r2SCAN meta-GGA run on Cd substituting for Al at the Σ7 (321)[-111] symmetric tilt grain boundary in fcc Al, one Cd atom per 0.30 nm² of boundary, pulled along its normal at 0 K with the lateral lattice held, 52-site bicrystal 4.9 Å across at its narrowest with boundaries 14 Å apart (remark: not checked against measurements) finished: ideal tensile strength change vs. pristine GB = -26.9 %
DFT (PBEsol) run on interstitially dissolved H at the Σ5 (210)[001] symmetric tilt GB of fcc Cu, one H atom per 0.14 nm² of boundary, pulled along its normal at 0 K with the lateral lattice held, 30-site bicrystal 3.6 Å across at its narrowest with boundaries 12 Å apart (remark: not checked against measurements) finished: ideal tensile strength change vs. pristine GB = -20.4 %